According to r2SCAN+rVV10, 1L HfSe<sub>2</sub>/Al(100) has a unrelaxed work of separation of 0.376 J/m², a spacing of 3.068 Å, a work function of the contact of 4.448 eV and a change of vacuum level on adding the sheet of 0.528 eV.

At the r2SCAN+rVV10 with HSE06 band edges level, a NbIr(100)/ZnSiAs<sub>2</sub>(110) stack (remark: this method failed a lab check: a barrier's change between two metals on one substrate) shows an electron barrier of 1.13 eV and a hole barrier of 0.56 eV.

At the r2SCAN+rVV10 level, a Mo(110)/Co<sub>2</sub>MnSi(110) junction shows a work of separation of 5.00 J/m², a shortest distance across of 2.50 Å and a contact potential of -0.21 eV.

At the r2SCAN+rVV10 with HSE06 band edges level, I4/mmm K2MgH4(001) on Fm-3m CsH(100) shows a valence offset (film less substrate) of -0.28 eV and a conduction offset (film less substrate) of 1.10 eV.